Computed values

[r2SCAN+rVV10] amorphous HfO2 surface at a coverage of 6.7 F atoms per nm², C atom (bonded to O and Mo; one of 6 alike) of intact adsorbed Mo(CO)6, surface coverage 0.84 nm⁻² (remark: one small patch, and a learned potential made the glass; the surface is metastable, as it has a lower form): carbon–oxygen bond length = 1.14 angstrom, carbon–molybdenum bond length = 2.07 angstrom, height along the surface normal, measured from the adsorbate-free slab's topmost heavy atom = 3.0 angstrom
[r2SCAN+rVV10] hydroxylated α-Al2O3(1-102), with 4.1 terminal OH and 4.1 bridging OH per nm², C atom (in C5H7O2; bonded to O and 2 C; one of 2 alike) of reacted acetylacetone (enol) (split into C5H7O2 (on Al) and H (on O)), coverage 0.82 per nm² (remark: other products may be lower): carbon–oxygen bond length = 1.28 angstrom, shortest C–C bond length = 1.42 angstrom, longest C–C bond = 1.51 angstrom, height along the surface normal, measured from the adsorbate-free slab's topmost heavy atom = 1.3 angstrom
[r2SCAN+rVV10] uncovered (111) face of rhodium, C atom (in C3NiO3; bonded to O and Ni) of the adsorbed product of the step Ni(CO)4 → Ni(CO)3* + CO*, surface coverage 1.01 nm⁻² (remark: the product may have lower forms): carbon–oxygen bond length = 1.14 angstrom, carbon–nickel bond length = 1.77 angstrom, height along the surface normal, measured from the adsorbate-free slab's topmost heavy atom = 3.8 angstrom